First-principles data

TaMoN2 (Pmm2) (Pmm2 order with 33% unlike pairs) was studied in rev-vdW-DF2 (remark: doubtful: it includes the strain energy of another functional's geometry), where its ΔHf equals -1.0 eV/atom.

Within HSE, BeCd6Te7 (R3) is found to have a theoretical direct band gap of 1.790 eV and a directionally averaged hole effective mass (harmonic mean) of 0.246 m₀.

V2CO (P63/mmc) (+1.2% shear strain between [0001] and [1-100]) was studied in r²SCAN, where its average nearest-neighbor distance ⟨dNN⟩ equals 2.036 Å, its shortest V–neighbor distance in the first coordination shell equals 1.987 Å and its maximum first-shell bond length around vanadium equals 2.226 Å.

CoAgAl2 (Fm-3m) (at 10 GPa) was studied in r²SCAN, where its unit cell dimension a equals 5.895 Å, its density equals 7.158 g/cm3, its average nearest-neighbor distance ⟨dNN⟩ equals 2.553 Å, its shortest Al–neighbor distance in the first coordination shell equals 2.553 Å, its maximum first-shell bond length around aluminum equals 2.553 Å and its ΔV/V equals -5.680 %.